Computed values

Formula  System  Theory  Remark  ΔE_des of the etch product [eV]
MnCl2(10-14)  reaction Mn(acnac)* + Cl* → Mn vacancy + MnCl(acnac)(g) (acnac = 4-iminopent-2-en-2-olate) at a top Mn atom (originally bonded to 5 Cl), 1.58 nm² cell  r²SCAN+rVV10  not checked against measurements  2.46
(100)-oriented β-ZrF4 surface  reaction Zr(tfac)2* + 2 F* → Zr vacancy + ZrF2(tfac)2(g) (tfac = trifluoroacetylacetonate) at a top Zr atom (originally bonded to 6 F), periodic surface cell, 1.54 nm² in area  HSE06-D3(BJ)//r²SCAN+rVV10  not checked against measurements; a state may be metastable; crowded by its periodic images  3.61